First-principles data

[HSE06 ΔSCF on r²SCAN geometries] low-density amorphous structure of InGaZnO4 at 5.24 grams per cubic centimetre, O atom (of those within 4 Å) whose 1s level changes most at an O vacancy holding one H (charge +1) (remark: not checked against measurements; a learned potential made the glass; some sites aren't minima in HSE06; some sites include a lasting rearrangement of the glass): 1σ spread of the O 1s core-level binding-energy shift over 24 sites = 0.53 eV
[r²SCAN ΔSCF] a-In–Ga–Zn–O with cation ratio In:Ga:Zn = 3:1:1, O atom (of those within 4 Å) whose 1s level changes most at interstitial H (charge -1) (remark: not checked against measurements; a learned potential made the glass; most sites include a lasting rearrangement of the glass; most sites probably have a lower form): 1σ spread of the O 1s core-level binding-energy shift over 16 sites = 0.41 eV